Calculated properties

Calculations on the second transition state in the aqueous oxidation of the Si-As bond of SiH2(OH)-AsH2 (a cluster model of arsenic-doped silicon) by H2O2 with HF (3 further explicit waters, etchant at 1 mol/L, its parts already together, multistep oxidation; at this point: As-O forms, Si-As breaks, O-O breaks and 2 H transfers) with B3LYP-D4/C-PCM yield a length of the Si–As bond to the leaving group of 2.543 angstrom and an imag. freq. (abs. value) of 179 cm^-1. Calculations on the second intermediate in the aqueous cleavage of the Si-As bond of SiH2(OH)-AsH2 (a cluster model of arsenic-doped silicon) by HF with H3O⁺ (3 further explicit waters, etchant at 1 mol/L, its parts already together, associative path; at this point: adduct) with B3LYP-D4/C-PCM yield a length of the Si–As bond to the leaving group of 2.437 angstrom, a new Si–F bond length of 1.701 angstrom and an entering group–reaction centre–leaving group bond angle of 89 °.